Calculated properties

With r2SCAN+rVV10, we obtain for W2Nb2Ta (space group Cmcm, no. 63) a formation energy per atom of -0.05 eV per atom.
With r2SCAN, we obtain for PbAu3K2 (space group Pmma, no. 51) a formation energy per atom of -0.35 eV per atom.